At the SOGGA level, CuPt<sub>6</sub>Sb (P4/mmm) shows a density of states within about 0.4 eV of the Fermi energy of 0.752 states/eV per atom.
At the rMS-RPBEl level, Au substituting for Ni (next to 2 Co, 3 Ni and 6 Si) in Co3Ni3Si4 (Pmm2) (1 in 12) shows a density of states within about 0.4 eV of the Fermi energy of 0.566 states/eV per atom, a spin polarization around the Fermi energy of -15.30 %, a total magnetization of the cell of 9.267 μB and a largest on-site spin moment of 1.206 μB.
At the TM level, ScLuO<sub>3</sub>(11-20) (P6<sub>3</sub>/mmc) (5.3 Å film) shows an IP of 4.6 eV.
According to DFT-PBEsol, La<sub>2</sub>MgBaO<sub>5</sub> (Immm) has an isotropic shear modulus μ (Hill approximation) of 55.55 GPa, an aggregate Young's modulus Y (VRH) of 143.9 GPa, a Poisson's ratio (Voigt–Reuss–Hill average) of 0.295, a longitudinal acoustic velocity (polycrystalline average) of 5.509 km/s, a v<sub>t</sub> (polycrystal) of 2.970 km/s and a Debye characteristic temperature from elastic data of 398.3 K.
At the r2SCAN+rVV10 level, PbMgSe<sub>2</sub>(11-20) (R3m) (6.0 Å film) shows an IP of 5.2 eV.
At the DFT-PBEsol level, Cu<sub>4</sub>Ge<sub>2</sub>S<sub>2</sub>TeSe<sub>3</sub> (P1) shows a formation energy per atom of -0.2 eV per atom.
At the BEEF-vdW level, a germanium-on-tin substitution (site 1 of 3) in Sn<sub>4</sub>Zn<sub>3</sub>CuBa<sub>2</sub> (C222) (1 in 12) (remark: doubtful: it includes the strain energy of another functional's geometry) shows a substitution energy E<sub>sub</sub> of 0.2 eV.
According to DFT (LDA), AgZnMgF<sub>5</sub> (Cmc2<sub>1</sub>) has a mixing energy relative to Mg<sub>2</sub>AgF<sub>5</sub> and Zn<sub>2</sub>AgF<sub>5</sub> in the Cmcm structure of 0.017 meV per atom.
At the SevenNet-l3i5 (machine-learned potential) level, TiV2NiSi2 (R-3m) (remark: without LO-TO splitting) shows a highest Γ-point phonon frequency of 375 cm⁻¹.
At the r2SCAN+SOC level, a tin-on-titanium substitution in Cr<sub>2</sub>Ti (Fd-3m) (1 in 8) shows a density of states within about 0.4 eV of the Fermi energy of 0.655 states/eV per atom.
At the DFT-PBEsol level, the (010) surface of Ba2YS3 (C2/m) (18.9 Å film) shows a surface energy of 1.0 J/m2.
At the optB88-vdW level, HfB(001) (Cmcm) (11.2 Å film) shows an E<sub>vac</sub> − E<sub>F</sub> of 3.5 eV.
According to DFT-HSE06, AuCuRb<sub>2</sub>O<sub>4</sub> (Amm2) (remark: doubtful: two programs disagree under PBEsol) has a theoretical band gap of 2.4 eV.
According to DFT-r2SCAN, a gold-on-iron substitution in WFeBa<sub>2</sub>O<sub>6</sub> (Fm-3m) (1 in 4) (remark: doubtful: the run may have ended in a false, metastable or unconverged electronic or spin state) has a density of states within about 0.4 eV of the Fermi energy of 0.217 states/eV per atom and a spin polarization around the Fermi energy of -77.06 %.
At the BEEF-vdW level, Au<sub>2</sub>La<sub>3</sub>Si<sub>4</sub>(010) (C2/m) (6.4 Å film) shows an E<sub>vac</sub> − E<sub>F</sub> of 3.7 eV.
According to DFT-PBEsol, a cadmium-on-manganese substitution in AlFe<sub>2</sub>Mn (I4/mmm) (1 in 8) has a lattice constant a of 3.989 angstrom, a unit-cell edge length c of 5.636 angstrom, an average distance from the dopant site to its 8 nearest neighbors of 2.528 angstrom and a change in average atomic volume of 2.345 %.
At the MVS level, Ru<sub>2</sub>WSi(110) (P4/mmm) (4.0 Å film) shows an E<sub>vac</sub> − E<sub>F</sub> of 4.7 eV.
According to r2SCAN+D3(BJ)-ATM+SOC, neutral gallium on the aluminum site (site 2 of 3) in Al<sub>5</sub>GaSb<sub>6</sub> (R3) (48-atom cell, from the pure elements) (remark: doubtful: it includes the strain energy of another functional's geometry) has a ΔE<sub>f</sub> of 0.1 eV.
According to EAM (force field), TaTi<sub>5</sub> (P-62m) (remark: doubtful: the cell is unstable against strain in DFT) has a C44 of 32.57 GPa, a Poisson's ratio (Voigt–Reuss–Hill average) of 0.369, a longitudinal acoustic velocity (polycrystalline average) of 4.804 km/s, a v<sub>t</sub> (polycrystal) of 2.188 km/s and a Debye characteristic temperature from elastic data of 281.3 K.
At the DFT-HSE06 level, a sulfur-on-oxygen substitution (site 3 of 3) in V<sub>2</sub>Y<sub>2</sub>O<sub>7</sub> (C2/m) (1 in 21) shows a theoretical energy separation between the highest filled and lowest empty states of 1.244 eV, a total magnetization of the cell of 6 μB and a largest on-site spin moment of 1.385 μB.
At the optB86b-vdW level, neutral platinum on the palladium site in Pd<sub>3</sub>PtFe<sub>12</sub> (Im-3m) (32-atom cell, from the pure elements) (remark: doubtful: it includes the strain energy of another functional's geometry) shows a ΔE<sub>f</sub> of -0.6 eV.
According to SevenNet-0 (machine-learned potential), CuPt<sub>3</sub>Mn(010) (Cmcm) (9.2 Å film) (remark: not the ground state) has a surface energy of 1.2 J/m2.
According to PET-OMat-S (machine-learned potential), NiZrSi (Imm2) has a lowest optical phonon frequency at Γ (imaginary shown as negative) of 100.4 cm⁻¹.
At the DFT-r2SCAN level, a neutral O vacancy (next to 2 Hf and 1 Ir) in Hf2WIrO8 (Cmmm) (24-atom cell, from the pure elements) shows a ΔE<sub>f</sub> of 4.7 eV.
According to PET-OMAD-S (machine-learned potential), Sr<sub>2</sub>Ba<sub>4</sub>N<sub>3</sub>H<sub>3</sub> (C2/m) has a bulk modulus of 33 GPa.
At the r2SCAN+rVV10 level, CoAsS(010) (Pca2<sub>1</sub>) (16.5 Å film) shows an EA of 4.8 eV.
According to DFT-r2SCAN, Pb<sub>3</sub>Yb(111) (Pm-3m) (8.3 Å film) has an E<sub>vac</sub> − E<sub>F</sub> of 3.7 eV.
According to DFT-PBEsol, neutral indium on the niobium site in In<sub>2</sub>CuNb (P4/mmm) (32-atom cell) has a density of states within about 0.4 eV of the Fermi energy of 0.390 states/eV per atom.
According to r2SCAN+rVV10, As<sub>4</sub>O<sub>2</sub>SeS<sub>3</sub> (Cm) (remark: doubtful: it includes the strain energy of another functional's geometry) has a mixing energy relative to As<sub>2</sub>OS<sub>2</sub> and As<sub>2</sub>OSe<sub>2</sub> in the C2/m structure of 6.414 meV per atom.
According to DFT-PBEsol, GaNi<sub>2</sub>Ti(110) (P4/mmm) (6.4 Å film) has a surface energy of 1.5 J/m2.
According to HISS, the (010) surface of Mg2CdO3 (Cc) (15.1 Å film) has a theoretical lowest direct band-gap energy E<sub>dir</sub> of 4.100 eV.
According to optB88-vdW, W substituting for Mo in Nb3MoRu (C2/c) (1 in 6) has a density of states within about 0.4 eV of the Fermi energy of 0.588 states/eV per atom.